Calculated properties

Q: What does DFT (r2SCAN) give for AgAl7 (space group Cmmm)?
A: The atomic volume is 16.1 Å³ per atom.

Task: estimate the DFT (LDA) result for NaRbK2OI2 (space group I4mm).
Answer: atomic volume 31.0 Å³ per atom